First-principles data

interstitial H in loosely packed, low-density amorphous InGaZnO4 (5.24 g/cm³), 168-atom supercell, sample 4 by r2SCAN + transition-state theory (remark: a learned potential made the glass; the activation energy is too high, to judge by measurements) -> log10 of the defect's diffusivity in cm²/s (at 100 °C, Fermi level at the conduction band minimum, with trapping at charge -1) -18.2, log10 of the defect's diffusivity in cm²/s (at 200 °C, Fermi level at the conduction band minimum, with trapping at charge -1) -14.9, log10 of the defect's diffusivity in cm²/s (at 300 °C, Fermi level at the conduction band minimum, with trapping at charge -1) -12.7, log10 of the defect's diffusivity in cm²/s (at 400 °C, Fermi level at the conduction band minimum, with trapping at charge -1) -11.2